First-principles data

1. CH3CH(CH3)CHC(CH3)CH3 on Ru(10-11): rev-vdW-DF2 shortest bond from adsorbate C to surface Ru 2.17 Å, longest C-C bond length within the adsorbate 1.54 Å